{"compound": "zinc-blende GaAs", "space_group": "F-43m", "system": "B on Ga's site next to O on As's site, charge +1, Cs symmetry, local vibrational mode: the 2nd highest of 4", "method": "r²SCAN", "remark": "the structure may be metastable in r2SCAN", "harmonic wavenumber shift Δν on substituting ¹⁸O for ¹⁶O at the defect's oxygen site [1/cm]": -1.6, "change in harmonic wavenumber when the defect's boron-11 atom is replaced by boron-10 [1/cm]": 22.6}